1. In on As's site near the interface of HfO2 on In-terminated InAs(001), 8.2 Å into the InAs from interface 1, the upper cation-terminated (001) face of InAs against HfO2, at a site bonded to 4 In: HSE06 (remark: one site in one model) total spin magnetisation in charge state +1 1 μ_B, In–In bond length, the shortest bond of the In atom, in charge state +1 2.755 Å, IAO-based partial atomic charge on In at total charge +1 -0.02 e, Hirshfeld spin on the main spin-bearing atom, In, q = +1 0.26 μ_B
2. intermediate of the gas-phase reaction Ru(cyclo[CHCHCHCHN])(EtCp) + Si(NH2)4 → Ru(cyclo[CHCHCHCHN])(NH2) + Si(NH2)3(cyclo[C(CH2CH3)CHCHCHCH]), singlet, with both the old and the new bonds; second reactant: a molecular model of an amino group; surface modeled: silicon nitride: ωB97X-D3(BJ) Si-C internuclear distance for the bond formed in going from reactants to products 1.94 Å, MBO of the Si–C bond that forms in the reaction 0.84
3. amorphous gallium zinc oxide with an atomic Ga:Zn ratio of 1:1, O atom (neighbours Ga at 1.86 Å (which has 4 O), Ga at 1.88 Å (4 O), Ga at 1.99 Å (5 O)), pristine structure from quench run 6, 1 eV line broadening, absolute energy scale set by the measured peak of ZnO: r2SCAN with a full core hole (remark: such values missed their lab check; a learned potential made the glass) leading-edge position of the O K-edge XAS at σ_abs = 0.25 Mb 532.95 eV, center of gravity of the O K-edge absorption from 528 to 548 eV 538.63 eV, position of the only O K-edge absorption peak 535.3 eV
4. wurtzite ZnO with Cd on 8.33% of the cation sites, (0001) film at -1% biaxial strain, one quasi-random Zn44Cd4O48 cell, single domain: PBEsol (remark: the same calculation in r2SCAN+rVV10 missed its lab check; the gap is narrow, which makes responses unsure) d33,eff of a clamped film along the film normal 5.20 pm/V
5. [Cd(C3H2O4)2(H2O)3]²⁻ in aqueous solution, octahedral, singlet, ligand bound by 3 carboxyl O; ligand, in any protonation state: malonate: B3LYP-D4/C-PCM with no outer waters shortest distance from Cd to a coordinated carboxyl O atom 2.265 Å, longest Cd–O coordination bond length to a carboxyl donor atom 2.285 Å, shortest Cd–Ow bond distance 2.373 Å, longest Cd–water bond distance 2.425 Å
6. hexagonal TaSi2 (space group P6222), Ir diffusion by exchange with a vacancy, replacing tantalum, with a tantalum-site vacancy as its partner: RPBE on r2SCAN geometries (remark: the same calculation in r2SCAN missed its lab check; an upper bound; a lower path may be missing) diffusion activation energy at constant vacancy concentration 5.19 eV
7. bixbyite In2O3 (space group Ia-3), Se on O's site, charge +1, spin 1/2, about C1 symmetry, nucleus: In with 6 O at 2.12 to 2.25 Å, 3.51 Å from the atom with the most spin: r2SCAN on HSE06 geometries (remark: this charge is never the stable one; the isotropic part lacks core polarization) ¹¹⁵In isotropic hyperfine constant -53.5 MHz, anisotropic ¹¹⁵In hyperfine interaction constant b (A∥ = a + 2b) -1.33 MHz
8. tetragonal LaSi2 (space group I41/amd), randomly distributed Si vacancies, Si-site fraction 9%, overall site fraction 6.2/100: PBEsol (remark: from only one cell) minimum interatomic distance r_min for La-La pairs 4.02 Å, d_min(La–Si) 3.05 Å, minimum interatomic distance r_min for Si-Si pairs 2.32 Å
9. cubic TiN (space group Fm-3m), (100) cleavage with Si replacing N atoms at the fracture plane, 1 Si per 4 primitive 2D cells (2.79 nm⁻²), neutral cell, cleavage plane between layers 2.12 Å apart, both faces expose Ti and N: PBEsol on rescaled r2SCAN geometries (remark: not checked against measurements) relaxed ΔW_sep per Si atom (bulk-to-surface E_seg, negative if embrittling) -3.99 eV, relative change in relaxed work of separation with respect to the pure crystal -60.8 %, energy per unit cross-sectional area to cleave into two relaxed surfaces 1.168 J m⁻²
10. bare Cu(100), surface Cu atom (bonded to 8 Cu, and to Mg of the adsorbate; level with the adsorbate-free surface's top heavy atom; one of 4 alike) beside reacted MgCp2 (split into C5H5Mg (on Cu) and C5H5 (on Cu)), coverage 0.99 per nm²: r2SCAN ΔSCF on r2SCAN+rVV10 geometries (remark: its lab check passed, but had no case like this; other products may be lower) Cu 2p3/2 binding energy (referenced to the Fermi level, calibrated to one measured line) 932.67 eV, ΔEB(Cu 2p3/2) relative to the substrate line -0.14 eV, initial-state component of the Cu 2p3/2 binding energy shift with respect to the substrate line -0.32 eV, final-state contribution to the Cu 2p3/2 core-level shift relative to the substrate peak 0.18 eV
11. amorphous indium zinc oxide with an atomic In:Zn ratio of 2:1, In atom (bonded to 5 O; 3.17 Å from the defect) at interstitial H (charge +1; as a hydroxyl; nearest metals Zn at 2.4 Å, In at 2.8 Å, In at 2.8 Å, In at 2.9 Å and In at 3.2 Å): r2SCAN (remark: not checked against measurements; a learned potential made the glass; without the cell's charged background, about 0.2 eV higher per unit of positive charge; with the core hole its sign may differ) initial-state In 1s core-level binding energy shift relative to the In average in the defect-free film 0.23 eV, initial-state In 1s core-level shift (CLS) from the same atom's binding energy in the pristine structure 0.06 eV
12. single Na atom adsorbed on monolayer MoSe2: r2SCAN+rVV10 (remark: may depend on the cell and k-mesh) nearest-neighbor Se distance at the saddle point of the minimum-barrier hop 2.78 Å, height above the topmost atom of the clean surface at the saddle point of the lowest-barrier hop 2.18 Å, Bader charge in the transition state (TS) of the easiest hop 0.89 e, magnitude of the adatom's Hirshfeld spin moment at the transition state of the lowest-barrier hop 0.02 μ_B
13. transition state for conversion of CrO2Cl2 and N2H4 into CrO2(NH2NH)Cl and HCl by homogeneous vapor-phase protonolysis, on the S = 0 spin surface: ωB97X-D3(BJ) abs(ν_imag) 108 cm^-1, Cl···H separation in the additional bonding contact between the reactants 2.14 Å, Cl–H Mayer BO (additional inter-reactant bond) 0.16, Hirshfeld charge of the first reactant fragment -0.44 e
14. bare monoclinic ZrO2(-111), ordered monolayer of the phosphonic acid C7H9O3P (R-PO(OH)2 → RPO3H* + H*, R = benzyl, H* on a surface anion): r2SCAN+rVV10 on rev-vdW-DF2 geometries (remark: this kind of calculation missed its lab check; at one density or more, a proton has passed between the heads, so the equation gives their average form; at one density or more, protons moved, so the layer isn't quite the equation's product) grafting density σ with the lower energy per molecule (tested at 2.25 and 4.51) 2.25 molecules/nm²
15. amorphous InGaZnO_x (In/Ga/Zn molar ratio 3/1/2), Zn atom (bonded to 4 O; 2.45 Å from the defect) at interstitial H (charge +1; as a hydroxyl; nearest metals Zn at 2.4 Å, Zn at 2.5 Å, Zn at 2.7 Å, Zn at 2.8 Å and Ga at 3.1 Å): LAK on r2SCAN geometries (remark: such values missed their lab check; a learned potential made the glass) C_Q(⁶⁷Zn) 24.2 MHz
16. wurtzite GaN (space group P63mc), In replacing Ga neighboring B replacing Ga (In_Ga–B_Ga), charge +1, spin 1/2, about C1 symmetry, nucleus: N with 4 Ga at 1.95 Å, 2.97 Å from the atom with the most spin: DD-PBE0 on HSE06 geometries ¹⁴N Fermi contact hyperfine constant 4.06 MHz, axial part b of the ¹⁴N hyperfine interaction (A∥ = a_iso + 2b) 2.73 MHz, ¹⁴N quadrupole coupling constant e²qQ/h 0.25 MHz, integrated spin magnetization in the atom's Voronoi volume 0.048 electrons
17. wurtzite ZnO (space group P63mc), Os replacing Zn (Os_Zn), total spin moment of 1 μB in the +3 charge state and 0 μB in the +2 charge state: r2SCAN (remark: such energies were too low in their lab check) vertical emission energy for recombination of a conduction band electron with the defect in charge state +3 0.25 eV, vertical hole photoionization energy of the defect in charge state +3 1.01 eV
18. Si30C10O55H30 supercell representing OSG (SiCOH) with 1 terminal methyl per 3 Si, reaction Si-O + CH3OH → Si-OCH3 + H-O of one molecule with one Si-O bond, attack at Si bearing 3 O and 1 C, leaving O attached to 2 Si with a bond angle of 151°, at one 1.63 Å bond selected for a low-energy product: r2SCAN+rVV10 (remark: this method missed its lab check on reaction energies; the glass is a bond-switching model) ΔrG at 25 °C and gas partial pressures of 1 bar each -0.25 eV, ΔrG at 400 °C and gas partial pressures of 1 bar each 0.38 eV, ΔrG at 900 °C and gas partial pressures of 1 bar each 1.16 eV
19. amorphous MgSiO3, one N2 molecule, at one cell's bottleneck, in a ring of 2 Mg, 4 Si and 6 O atoms, centred 1.88 Å from the nearest atom of the undisturbed glass, closest contact N to O 2.25 Å, at the transition state: r2SCAN+rVV10 (remark: a learned potential made the glass; a lower path may be missing) highest harmonic frequency of the guest (host atoms fixed) 2390 cm^-1, harmonic wavenumber ν̃ of the 2nd highest guest mode in a rigid glass matrix 480 cm^-1, rigid-host harmonic frequency ω of guest mode 3 (in descending order of frequency) 380 cm^-1, 4th highest guest harmonic frequency in the frozen-host approximation 280 cm^-1, 5th highest guest harmonic frequency in the frozen-host approximation 230 cm^-1
20. amorphous In-Ga-Zn oxide (In:Ga:Zn = 2:1:3), In atom (bonded to 6 O; 3.39 Å from the defect) at an O vacancy (charge +2; the missing O was bonded to 2 In and 2 Zn; nearest metals Zn at 1.8 Å, In at 2.6 Å, Zn at 2.6 Å, In at 2.7 Å and In at 3.4 Å): r2SCAN (remark: such values missed their lab check, which had only other elements; a learned potential made the glass; includes a lasting rearrangement of the glass) indium-115 quadrupolar coupling C_Q -110 MHz, EFG asymmetry parameter η 0.89
21. amorphous InGaZnO_x (In/Ga/Zn molar ratio 1/2/1), Ga atom (bonded to 4 O; 2.97 Å from the defect) at an O vacancy holding two H (charge +2; as one H on metal and a hydroxyl; the missing O was bonded to 1 In, 1 Ga and 1 Zn; nearest metals Zn at 1.9 Å, Ga at 2.1 Å, In at 2.9 Å, Ga at 3.3 Å and Ga at 3.3 Å): r2SCAN (remark: not checked against measurements; a learned potential made the glass; without the cell's charged background, about 0.2 eV higher per unit of positive charge; with the core hole its sign may differ) initial-state Ga 1s core-level binding energy shift relative to the Ga average in the defect-free film 0.14 eV, initial-state Ga 1s core-level shift (CLS) from the same atom's binding energy in the pristine structure 0.13 eV
22. a rearranged form of bare β-Si3N4(0001), after adsorbing 1.3 HF per nm², 1.50 nm² cell: r2SCAN+rVV10 pre-modification mean Bader charge of surface N that becomes bonded to 1 added H -2.25 e, final-state mean Bader charge of surface nitrogen bonded to 1 added H -1.97 e, dbb(N–Si), mean over intact back bonds, before modification, surface N bonded to 1 added H 1.653 Å, mean N–Si back-bond length after modification, intact back bonds of surface N bonded to 1 added H 1.747 Å
23. HfZrO4 (space group Pc), Al on Hf's site next to W on Hf's site, polar orthorhombic phase, Hf and Zr in alternate (001) planes, charge -2, spin 3/2, about C1 symmetry, nucleus: Zr with 7 O at 2.05 to 2.29 Å, 3.42 Å from the atom with the most spin: PBEsol on HSE06 geometries integrated spin magnetization in the atom's Voronoi volume 0.024 electrons
24. amorphous Ga-Zn oxide (Ga:Zn = 2:1), Ga atom (neighbours O at 1.89, 1.91, 1.94 and 2.01 Å; H at 1.64 Å; nearest metal Zn at 2.91 Å; 1.64 Å from the defect) at an O vacancy holding one H (charge -1; as H on metal; the missing O was bonded to 3 Ga; nearest metals Ga at 1.5 Å, Ga at 2.0 Å, Zn at 2.7 Å, Ga at 2.8 Å and Zn at 3.4 Å): LAK on r2SCAN geometries (remark: such values missed their lab check; a learned potential made the glass; metals trap two of the electrons) C_Q(⁷¹Ga) -14.1 MHz, EFG asymmetry parameter η 0.54